Calculations on CsKHgO2 [I4mm] with SevenNet-l3i5+D3(BJ) (machine-learned potential) yield an elastic constant C44 of 7.93 GPa, a Poisson's ratio (Hill average) of 0.327, a longitudinal speed of sound in a polycrystal of 2.702 km/s, a transverse speed of sound in a polycrystal of 1.369 km/s and an elastic Debye temperature of 155.2 K.

Calculations on GaSc$_{2}$ [I4/mmm, #139] with DFT (PBEsol) yield a resistivity at 300 K of 48.5 μΩ cm.

Calculations on Y6P3TeS2 [C2/m] (+3.38% shear strain between [100] and [010]) with optB86b-vdW yield a density of states within about 0.4 eV of the Fermi level of 0.346 states/eV per atom.

Calculations on CsKBr2 [R-3m] (at 3 GPa) with TASK yield a theoretical smallest direct gap of 7.505 eV.

Calculations on Cr$_{2}$La$_{2}$O$_{3}$Se$_{2}$ [I4/mmm, #139] with PBEsol+U (remark: not the ground state) yield a largest spin moment on one atom of 3.780 μB.

Calculations on Al$_{2}$CF$_{2}$ [P$\bar{3}$m1, #164] with DFT (LDA) (remark: doubtful: the cell is unstable against strain in DFT) yield a bulk modulus of 80 GPa.

With DFT (LDA), we obtain for Sr$_{4}$Ba$_{3}$O$_{7}$ [Immm, #71] (remark: doubtful: it includes the strain energy of another functional's geometry) a formation energy of -2.98 eV per atom.

With PET-OMAD-S (machine-learned potential), we obtain for NiLaGe$_{3}$ [I4mm, #107] (remark: without LO-TO splitting) a highest zone-center phonon frequency of 256 cm⁻¹.

Calculations on ZnNa$_{2}$SiTe$_{4}$ [I$\bar{4}$, #82] with hybrid DFT (HSE06) yield a theoretical smallest direct gap of 2.618 eV and a hole mass (harmonic mean over directions) of 0.448 m_e.

With HISS+SOC, we obtain for In$_{3}$NiCo$_{2}$ [C2/m, #12] a theoretical band gap of 0.00 eV.

With PBEsol+U, we obtain for CdHgZn2S4 [R3m] a volume of 21.8 Å³ per atom.

With rVV10, we obtain for Zr3Ti3Te4 [Amm2] (-1% uniaxial strain along [100]) an energy relative to the unstrained cell of 1.244 meV/atom and a uniaxial stress, positive in tension of -1.558 GPa.